{"formula": "Cs2 Pt3 S2 Se2", "sg": "Fmm2", "case": "ε_[100] = +1.5%, uniaxial", "xc": "HSE06@PBE", "calculated minimum direct energy gap [eV]": 2.509}
{"formula": "Ba2 O9 Pb1 Ti3", "sg": "P-3m1", "xc": "MACE-MPA-0+D3(BJ) (machine-learned potential)", "elastic stiffness constant C44 [GPa]": 96.29, "VRH Poisson's ratio": 0.258, "longitudinal acoustic velocity (polycrystalline average) [km s⁻¹]": 6.882, "transverse elastic wave velocity in the polycrystal [km s⁻¹]": 3.933, "Debye temperature derived from elastic moduli [K]": 557.8}
{"formula": "In2 K1 P2 Y1", "sg": "Pmm2", "case": "3 GPa", "xc": "PBE", "calculated band gap [eV]": 0.00}
{"formula": "Ga2PSb", "sg": "P-4m2", "case": "+3% biaxial strain in the (001) plane, other dimensions held", "xc": "PBE+D3(BJ)", "calculated band gap [eV]": 0.00}